Computed values

Compound  Space group  Case  experimental value  Theory  Remark  n  Linear birefringence
scheelite-type BaMoO4  I41/a  on the r2SCAN+rVV10 structure  -  r2SCAN meta-GGA  of the electrons alone, at long wavelengths  1.85  0.00469
wurtzite SZn  P6<sub>3</sub>mc  -  SZn (phase not stated): refractive index = 2.36 (Ag-activated scintillator); SZn (wurtzite, P63mc): size of the birefringence = 0.02  revPBE+D3  of the electrons alone, at long wavelengths  2.40  0.0284
AsGa  -  -  refractive index = 3.3 (zincblende, 300 K)  revPBE+D3  of the electrons alone, at long wavelengths  3.63  0.000
LiGaO2  Pna21  on the r2SCAN+D4 structure  refractive index = 1.7477 (single crystal, at 500 nm, least principal value)  r2SCAN meta-GGA  of the electrons alone, at long wavelengths  1.76  0.0313
Cs<sub>2</sub>O<sub>12</sub>TeW<sub>3</sub>  P6<sub>3</sub>  -  -  PBE+D3  of the electrons alone, at long wavelengths  2.10  0.167
Ba<sub>4</sub>LiO<sub>12</sub>Ta<sub>3</sub>  P6<sub>3</sub>mc  -  -  revPBE  of the electrons alone, at long wavelengths  2.14  0.0756
NaCl-type OSr  -  -  refractive index = 1.87 (at 589.3 nm, 293 K)  DFT (PBEsol)  of the electrons alone, at long wavelengths  1.97  0.000
wulfenite (MoO<sub>4</sub>Pb)  -  -  refractive index = 2.39 (at 633 nm), size of the birefringence = 0.12 (wulfenite, single crystal, at 589 nm)  r2SCANh  of the electrons alone, at long wavelengths  2.16  0.0792
spinel MoNa<sub>2</sub>O<sub>4</sub>  -  -  refractive index = 1.714  revPBE  of the electrons alone, at long wavelengths  1.66  0.000
InP  -  -  refractive index = 3.45 (at 918 nm)  PBE+D3  of the electrons alone, at long wavelengths  3.34  0.000
wolframite-type MnMoO<sub>4</sub>  -  -  MnMoO4 (C2/m): refractive index = 2.11 (mean index, strongly birefringent)  HSEsol  of the electrons alone, at long wavelengths  2.36  0.231
BaTm2CuO5  Pnma  -  -  PBE0  of the electrons alone, at long wavelengths  2.04  0.0507
BrIn  Cmcm  on the r2SCAN+rVV10 structure  -  r2SCAN+rVV10 with independent particles and G0W0's gap, at long wavelengths  -  2.58  0.265
cubic perovskite CoF<sub>3</sub>K  -  -  refractive index = 1.475 (at 589 nm)  revPBE+D3  of the electrons alone, at long wavelengths  1.71  0.000
BaO<sub>9</sub>Te<sub>4</sub>  C2/c  -  -  DFT-LDA  of the electrons alone, at long wavelengths  2.19  0.170
OPb  P4/nmm  -  refractive index = 2.61 (litharge, average index, visible), size of the birefringence = 0.13 (litharge, at 671 nm, ordinary minus extraordinary index, Li light)  HSEsol  of the electrons alone, at long wavelengths  2.34  0.0609